Calculated properties

Formula & System & Theory & Remark & Harmonic wavenumber (intensity-weighted mean) [cm-1] & Harmonic wavenumber with D in place of H [cm-1] \\
\hline
amorphous SiO₂ with 4.1 OH/nm² & band of the antisymmetric deformation of CH3 bonded to Si (4 modes per cell) at the reacting site after the step O-H* + SiMe3(OEt) → O-SiMe2(OEt)* + CH4, simulation cell of 1.5 nm² & r2SCAN+rVV10 & such values missed their lab check in r2SCAN+rVV10; one small patch, and a learned potential made the glass; the product may have lower forms & 1445 & 1042 \\